First-principles data

| compound | space group | case | theory | mean interatomic distance between iridium and its 12 nearest neighbouring atoms [Å] |
|---|---|---|---|---|
| W2IrPt | Pmm2 | 3 + 3 superlattice | DFT (r2SCAN) | 2.769 |